EtNH2 adsorbed on Si(111), with one H on each top Si atom, coverage 0.87 per nm², intact / ωB97M-V//r2SCAN+rVV10 (remark: not checked against measurements) / energy of adsorption, negative when adsorption is favorable: -0.27 eV
RhF4 adsorbed on Si-terminated MnP-type RhSi(011) (axes b < a < c) precovered with 7.6 F per nm², 1.58 nm² cell / r2SCAN+rVV10//rev-vdW-DF2 (remark: the same calculation in rev-vdW-DF2 missed its lab check on clean surfaces; the surface itself rearranges; an adsorbed state may be short-lived; the search may have missed a lower arrangement of the layer) / E_ad (negative = bound): -5.23 eV / ΔΔE_ads vs. clean surface (positive = weaker binding): 1.12 eV
MoCl₅ on Mo(110) with 5.3 preadsorbed CO per nm², 1.12 nm² cell / optB88-vdW//rev-vdW-DF2 (remark: the same calculation in rev-vdW-DF2 missed its lab check on clean surfaces; an adsorbed state may be short-lived; it may split as it lands) / E_ad (negative = bound): -5.77 eV / ΔΔE_ads vs. clean surface (positive = weaker binding): 0.41 eV
Rh(acac)(CO)2 adsorbed on Rh(211) precovered with 1.7 acac per nm², 1.78 nm² cell, acac: acetylacetonate / rev-vdW-DF2 (remark: this method missed its lab check on clean surfaces) / E_ad (negative = bound): -3.15 eV
CHCOH adsorbed on the Al/Ru termination of RuAl(110) / optB88-vdW//rev-vdW-DF2 (remark: the same calculation in rev-vdW-DF2 missed its lab check) / E_ad (negative = bound): -3.29 eV / ΔE_form with CH₄, H₂O and H₂ gases as the energy reference: 2.14 eV
SiH₂Cl₂ adsorbate on a (111) diamond face whose top carbon atoms each carry one hydrogen atom, coverage 1.14 per nm², intact / RPBE-D3//r2SCAN+rVV10 (remark: not checked against measurements) / energy of adsorption, negative when adsorption is favorable: -0.28 eV
AlCl3 adsorbed on Al-terminated Al3Ti(110) precovered with 3.6 CH3CH(CH3)O per nm², 1.4 nm² cell / RPBE//rev-vdW-DF2 (remark: the same calculation in rev-vdW-DF2 missed its lab check on clean surfaces; the layer rearranges into a higher form than its reference, and a lower one may exist; an adsorbed state may be short-lived) / E_ad (negative = bound): 0.10 eV / ΔΔE_ads vs. clean surface (positive = weaker binding): 1.32 eV
H2O2 adsorbed on fluorinated anatase TiO2(101), with 5.2 terminal F and 5.2 bridging F per nm², coverage 0.86 per nm², intact / rev-vdW-DF2//r2SCAN+rVV10 (remark: not checked against measurements) / energy of adsorption, negative when adsorption is favorable: -0.29 eV
NH₃ adsorbed on (110)-oriented, Al/Co-terminated CoAl after prior adsorption of 3.3 I atoms per nm², 0.91 nm² cell / rev-vdW-DF2 (remark: this method missed its lab check on clean surfaces) / E_ad (negative = bound): -1.06 eV / ΔΔE_ads vs. clean surface (positive = weaker binding): -0.11 eV
ZnEt2 adsorbed on hydroxylated tetragonal SrTiO3(001), SrO-ended, with 3.3 OH that bridge two Sr and 3.3 lattice OH per nm², coverage 0.83 per nm², intact / ωB97M-V//r2SCAN+rVV10 (remark: not checked against measurements; the real surface's reconstruction is left out; the surface is metastable, as it has a lower form; a bond of the surface opens) / energy of adsorption, negative when adsorption is favorable: -1.81 eV
adsorbed atomic Cl on Si-terminated CoSi₂(111) precovered with 5.4 × 10¹⁴ Co atoms/cm², 1.12 nm² cell / optB88-vdW//rev-vdW-DF2 (remark: the same calculation in rev-vdW-DF2 missed its lab check on clean surfaces) / E_ad (negative = bound): -3.40 eV / ΔΔE_ads vs. clean surface (positive = weaker binding): -0.24 eV
SiH3CH3 adsorbed on Si-terminated NbSi2(10-12) precovered with 9.1 Cl per nm², 1.53 nm² cell / optB88-vdW//rev-vdW-DF2 (remark: the same calculation in rev-vdW-DF2 missed its lab check on clean surfaces; the surface itself rearranges; an adsorbed state may be short-lived; the layer has a lower arrangement that the search missed; the search may have missed a lower arrangement of the layer; may include a further rebuilding of the surface) / E_ad (negative = bound): -0.48 eV